Crystal, System, Theory, Remark, "Log10 of the net rate per site in s⁻¹, ignoring competing reactions (150 °C)", "Log10 of the net rate per site in s⁻¹, ignoring competing reactions (250 °C)", "Log10 of the net rate per site in s⁻¹, ignoring competing reactions (350 °C)"
bare Ru(0001) slab, "reaction Ru(acac)3 → C15H20O6Ru* + H* (by C-H scission; Ru(acac)3 = tris(acetylacetonato)ruthenium) at a full inhibitor layer of acetic acid (bound by AcOH → C2H3O2* + ½ H2; 7.6 per nm²), 10 Pa gas pressure, 1.57 nm² cell", transition-state theory on rev-vdW-DF2//r2SCAN+rVV10, "not checked against measurements; a higher saddle may lie on the way; a product has no bond to the surface, and might desorb; assumes that the H is carried off; the inhibitors move aside, over an unknown barrier; with estimated vibrations", -32.2, -27.3, -24.0